Computed values

## Si_3≡Si• + F near the SiO2/Si(001) interface, at a depth of 0.8 Å in the Si from interface 2
HSE results
remark: one site in one model
total spin magnetisation in charge state 0: 0.00 μ_B
shortest interatomic distance from the F atom to a bonded neighbour, Si, charge state 0: 1.606 Å
IAO atomic charge of F for the defect in charge state 0: -0.53 e

## Co(CO)2(NO) on Al/Co-terminated CoAl(110)
rev-vdW-DF2 results
remark: this method missed its lab check
formation energy w.r.t. Co(s) + CH4(g) + H2O(g) + NH3(g) + H2(g): 3.86 eV

## a-SiO2 slab with 4.1 surface OH per nm², reaction [C2H3O2]* + Ru(acac)2(CO)2 → [C2H3O2]Ru(acac)2(CO)* + CO (Ru(acac)2(CO)2 = bis(acetylacetonato)dicarbonylruthenium) at a full inhibitor layer of acetic acid (bound by AcOH + OH* → C2H3O2* + H2O; 3.4 per nm²), A = 1.45 nm², P = 10 Pa
transition-state theory on r2SCAN+rVV10 results
remark: not checked against measurements; an unconfirmed saddle; crowded by its periodic images; one patch of a glass that a learned potential made; the separated products may be too high; the slab has a lower form; with estimated vibrations
log10 of the site-normalised net rate (s⁻¹) at 150 °C, parallel reactions not considered: -20.3
log10 of the site-normalised net rate (s⁻¹) at 250 °C, parallel reactions not considered: -17.2
log10 of the site-normalised net rate (s⁻¹) at 350 °C, parallel reactions not considered: -15.1

## gas-phase ion-pair formation e⁻ + Hf(MeCp)(NMe2)3 → Hf(NMe2)3⁺ + MeCp⁻ + e⁻
B2GP-PLYP-D3(BJ)//ωB97X-D3(BJ) results
remark: not checked against measurements
thermochemical threshold E_th(0 K): 7.99 eV

## gallium(III) nitride, complex of H in an interstitial position and Sc at the Ga position, spin-polarized, total moment 1 μB at charge state 0 and 0 μB at charge state -1
DD-r2SCAN results
remark: one charge is never the lowest (negative U); the pair isn't bound at some charges
acceptor ionization energy (0/-): 1.81 eV
charge-state transition level (0/-) under the CBM: 1.88 eV

## α-molybdenum disilicide, Zr at the Mo position
RPBE results
remark: not checked against measurements
Ω_rel: 8.5 Å^3
slope of the defect formation energy versus biaxial strain in the (001) plane (tensile positive): -109 meV/%
strain derivative of the defect formation energy under uniaxial tension along [100]: -41 meV/%

## F on the O sublattice at the 180° domain boundary on (010) in polar orthorhombic HfO2 (Pca2_1, No. 29), Pbca-like boundary, tetragonal distortion in antiphase, polar layers in registry, net defect charge +1 e, at reduced coordinates (0.25, 0.75, 0.25) of the nonpolar parent phase, 3-fold O site, one defect every 53 Å² of boundary
PBEsol on r2SCAN+rVV10 geometries results
remark: not checked against measurements; uncorrected for its images' field, which can attract the wall
binding energy between defect and domain wall, E_b > 0 for attraction: 0.001 eV
magnitude of the energy change of the defect from one domain to the other: 0.000 eV

## β-gallium(III) oxide, Sb at the Ga position, 1 × 10²⁰ charge-neutral defects per cm³ on octahedral gallium sites, mean over crystal directions
HSE06 (partly with r2SCAN force constants) + T-matrix and Boltzmann transport results
remark: the same calculation in r2SCAN missed its lab check
phononic thermal conductivity k_ph at 200 K: 18.6 W m⁻¹ K⁻¹
phononic thermal conductivity k_ph at 400 K: 9.57 W m⁻¹ K⁻¹
phononic thermal conductivity k_ph at 600 K: 6.62 W m⁻¹ K⁻¹